First-principles data

Q: What does BEEF-vdW give for Ti5RuFe4 (P4/mmm, No. 123)?
A: The formation energy per atom is -0.47 eV atom⁻¹.

Q: What does r2SCAN+D3(BJ) give for W2VSe4Te2 (P3m1, No. 156) (remark: doubtful: it includes the strain energy of another functional's geometry)?
A: The formation energy per atom is -0.47 eV atom⁻¹.

Q: What does r²SCAN give for Tl2HCl (P4/mmm, No. 123)?
A: The formation energy per atom is -0.25 eV atom⁻¹.

Task: estimate the PET-OMAD-S (machine-learned potential) result for Sb3AsN12 (R3m, No. 160) (remark: doubtful: it includes the strain energy of another functional's geometry).
Answer: formation energy per atom 1.01 eV atom⁻¹

Q: What does HSE06 give for Be3HgZn3S7 (R3m, No. 160)?
A: The formation energy per atom is -0.85 eV atom⁻¹.

Task: estimate the LAK result for BiCrCl6 (C2, No. 5) (remark: doubtful: it includes the strain energy of another functional's geometry).
Answer: formation energy per atom -1.39 eV atom⁻¹

Q: What does PET-OMat-S (machine-learned potential) give for NiPtAl12 (P-1, No. 2)?
A: The formation energy per atom is -0.21 eV atom⁻¹.

Q: What does rev-vdW-DF2 give for AuS2Br (C2221)?
A: The formation energy per atom is -0.20 eV atom⁻¹.

Task: estimate the r2SCAN+rVV10 result for VPtSe4 (C2/m) (remark: doubtful: it includes the strain energy of another functional's geometry).
Answer: formation energy per atom -0.58 eV atom⁻¹

Task: estimate the rVV10 result for CH7Al3O (P-1, No. 2).
Answer: formation energy per atom 0.00 eV atom⁻¹

Task: estimate the r2SCAN+rVV10 result for Hf3Co (Cmcm, No. 63) (remark: doubtful: it includes the strain energy of another functional's geometry).
Answer: formation energy per atom -0.16 eV atom⁻¹

Q: What does TM give for LiMgPdSn-type CrFeCoGe?
A: The formation energy per atom is -0.18 eV atom⁻¹.